First-principles data

Compound  Case  Method  Remark  Result
W_4 on fully CH₃-terminated Si(111) (one CH₃ on each top Si atom)  lowest-energy structure found, unreacted with the surface  DFT-PBEsol  the same calculation in r2SCAN+rVV10 missed its lab check; rests on an intact structure that is metastable against reacting with the surface  energy gain per atom on clustering of isolated adatoms (positive if clustering is favourable) 4.28 eV; formation energy per atom with respect to bulk metal 4.66 eV; E_b = (E_slab + n E_atom − E_cluster/slab)/n 4.49 eV; splitting energy into 2-atom + 2-atom adsorbed clusters 5.72 eV
4-atom Co cluster on TiN(111) terminated by a complete F layer at the positions of the next N layer  lowest-energy structure found, unreacted with the surface  r²SCAN+rVV10  this method missed its lab check; rests on an intact structure that is metastable against reacting with the surface; an idealized termination  energy gain per atom on clustering of isolated adatoms (positive if clustering is favourable) 1.08 eV; energy to remove one atom from the cluster as an isolated adatom 1.95 eV; E_b = (E_slab + n E_atom − E_cluster/slab)/n 2.03 eV; splitting energy into 2-atom + 2-atom adsorbed clusters 2.56 eV